| crystal | space group | method | result |
|---|---|---|---|
| Y2Cu2Te | P-6m2 | r²SCAN | lattice parameter along the a axis 4.124 Å; lattice parameter c 7.873 Å; crystallographic density D_x 6.194 g/cc; nearest-neighbor distance averaged over all atoms 2.790 Å |
| SrCuAs | I41md | PET-OMat-S (machine-learned potential) | formation enthalpy -0.8 eV per atom |
| RuZn7 | Fm-3m | GGA-PBEsol | N(E) within ~0.2 eV of E_F 0.478 states/eV per atom |
| TiGa7 | Fm-3m | HSE | formation enthalpy -0.1 eV per atom |